formula	case	functional	a_iso(¹⁷O) [MHz]	axial component of the ¹⁷O hyperfine tensor, (A∥ − A_iso)/2 [MHz]	quadrupolar coupling constant χ of oxygen-17 [MHz]	atomic spin population (Voronoi partitioning) [electrons]
alpha-Al2O3	La_Al-Zr_Al pair, charge 0, spin 1/2, about C3 symmetry, nucleus: O with 3 Al at 1.83 to 1.98 Å and 1 Zr at 2.08 Å, 2.08 Å from the atom with the most spin, mean of 3 alike	PBEsol on HSE06 geometries	1.11	-2.67	2.55	0.032